First-principles data

r²SCAN predicts that Nb₆AlSn (Pm-3) (remark: doubtful: the cell and its end members may not have kept one structure) has an energy of mixing from Nb3Al and Nb3Sn in the Pm-3n structure of 2.021 meV/atom.